r²SCAN+rVV10 predicts that a top Zr atom (originally bonded to 6 F) carrying 2 acnac (the surface has 2 F fewer; acnac = 4-iminopent-2-en-2-olate) on β-ZrF4(100) (1.54 nm² cell) (remark: a state may be metastable; crowded by its periodic images) has an atomic charge of Zr from Bader analysis of 2.81 e, a total ligand charge by Bader partitioning of -1.02 e, an outward displacement Δz of the zirconium atom of 0.15 Å, a shortest bond length between the Zr atom and the surface of 2.12 Å and a remaining surface coordination of the Zr atom, ligands excluded of 5.